First-principles data

1. ordered FeGa0.6Al0.4 (C2/m, #12): PBE density of states at the Fermi level 0.882 states/eV per atom, spin polarisation near the Fermi level -63.64 %, largest spin moment on one atom 1.846 μB
2. Sr2IrNiO6 (I4/m, #87), at 8 GPa: optB88-vdW density of states at the Fermi level 0.329 states/eV per atom, spin polarisation near the Fermi level 30.88 %, largest spin moment on one atom 1.610 μB
3. BaSrMn2O6 (P4/mmm, #123), on the lattice of BaSrTa2O6: PBEsol density of states at the Fermi level 0.720 states/eV per atom, largest spin moment on one atom 2.928 μB
4. CdAuSb (P4/nmm, #129): TPSS density of states at the Fermi level 0.268 states/eV per atom
5. Ni2AlAs (Pmn2_1, #31): r2SCAN (remark: doubtful) density of states at the Fermi level 0.317 states/eV per atom
6. Cd2BiBr (P-6m2, #187), on the lattice of Mn2BiBr: r2SCAN density of states at the Fermi level 0.382 states/eV per atom, mean Fermi velocity 5.633 10⁵ m/s
7. TaNbC (P3m1, #156), -3% biaxial strain in the (11-20) plane: PBEsol density of states at the Fermi level 0.312 states/eV per atom, energy relative to the unstrained cell 43.18 meV/atom, mean in-plane stress, positive in tension -17.03 GPa
8. PbSn9 (C2, #5), at 2 GPa: PBE+D3(BJ) density of states at the Fermi level 0.430 states/eV per atom
9. Al (I4/mmm, #139): TPSS density of states at the Fermi level 0.453 states/eV per atom, mean Fermi velocity 14.79 10⁵ m/s
10. CaSc2NbO6 (R32, #155): r2SCAN density of states at the Fermi level 0.414 states/eV per atom
11. Mg2BiVN4 (I-4m2, #119): PBE density of states at the Fermi level 0.419 states/eV per atom, spin polarisation near the Fermi level 71.65 %, largest spin moment on one atom 0.960 μB
12. In2Ga2N3As (Cm, #8): PBE density of states at the Fermi level 0.120 states/eV per atom
13. SiGe (P63/mmc), at 4.5 GPa: PBE density of states at the Fermi level 0.331 states/eV per atom
14. Cu5CoSn2 (Pmm2, #25), at 2.5 GPa: PBEsol density of states at the Fermi level 0.539 states/eV per atom
15. LaYPt4Si4 (P4mm, #99): PBE density of states at the Fermi level 0.512 states/eV per atom
16. ZrPbS (P4/nmm, #129), -3% biaxial strain in the (001) plane: r²SCAN+rVV10 density of states at the Fermi level 0.360 states/eV per atom
17. monoclinic NbTe2 (C2/m, #12), at 6 GPa: r²SCAN+D3(BJ)+SOC density of states at the Fermi level 0.344 states/eV per atom
18. Ti4Al2CN (P-3m1, #164), at 7.5 GPa: PBEsol density of states at the Fermi level 0.467 states/eV per atom
19. Ni6BSi2 (P-62m, #189): r2SCAN density of states at the Fermi level 0.430 states/eV per atom
20. Sc3GaN (Pm-3m, #221): PBEsol density of states at the Fermi level 0.425 states/eV per atom, shear modulus (Hill average) 93.57 GPa, Young's modulus (Hill average) 222.8 GPa, elastic constant C11 260.6 GPa, elastic constant C12 49.57 GPa, elastic constant C44 86.34 GPa
21. B1 VC: revPBE density of states at the Fermi level 0.585 states/eV per atom, mean Fermi velocity 4.562 10⁵ m/s
22. Ni (Cmcm, #63): PBEsol density of states at the Fermi level 1.677 states/eV per atom, mean Fermi velocity 2.231 10⁵ m/s, spin polarisation near the Fermi level -77.85 %, largest spin moment on one atom 0.638 μB, energy relative to the fcc structure 223.3 meV/atom [measured: Ni (fcc, Fm-3m): ordered moment = 0.6 μB (for Ni, 0 K, neutron diffraction)]
23. PbSiAs2 (R3m, #160): PBEsol+D3(BJ) density of states at the Fermi level 0.192 states/eV per atom
24. PbFe2SnO6 (P4/mmm): PBEsol (remark: doubtful) density of states at the Fermi level 0.385 states/eV per atom, spin polarisation near the Fermi level 11.25 %